{"formula": "Ag(NH₃)CN", "sg": "Pbcm", "xc": "r2SCAN+rVV10", "shear modulus of elasticity [GPa]": 7.4, "elastic modulus (E) [GPa]": 20.1, "negative ratio of transverse to axial strain": 0.35, "density [g/cc]": 3.37, "K [GPa]": 19.9, "universal elastic anisotropy (A_U)": 2.2}
{"formula": "TlRhVCl6", "sg": "P312", "xc": "r2SCAN+U+rVV10", "hole effective mass m_h* in the (001) plane [m0]": 13, "hole mass parallel to the c-axis [m0]": 2.6}
{"formula": "C16H9N3O2", "sg": "Cc", "xc": "r2SCAN+rVV10", "electron mass parallel to the c-axis [m0]": 2.8, "electron effective mass along b [m0]": 3.4}
{"formula": "CoFe₄V", "sg": "P4/mmm", "xc": "r2SCAN meta-GGA", "magnetic moment per atom [μ_B/atom]": 1.74}
{"formula": "CuRu₅Zr₆", "sg": "Immm", "xc": "r2SCAN meta-GGA", "volume per atom [Å^3/atom]": 17.3}
{"formula": "C₁₀H₉CuN₃O₆PV", "sg": "P1̄", "xc": "r2SCAN+rVV10", "E_VBM − E_VBM(opposite spin) [eV]": 0.04, "opposite-spin conduction band edge above the CBM [eV]": 1.02}
{"formula": "CoTaTe2", "sg": "P21/c", "xc": "r2SCAN+rVV10", "CIE L*": 70, "CIELAB a*": 1, "yellowness (b*)": -1, "CIELAB chroma C*": 2}
{"formula": "Al₂IrNTi₃", "sg": "Fd3̄m", "xc": "r2SCAN meta-GGA", "elastic tensor component C11 [GPa]": 374, "elastic tensor component C12 [GPa]": 108, "elastic tensor component C44 [GPa]": 111}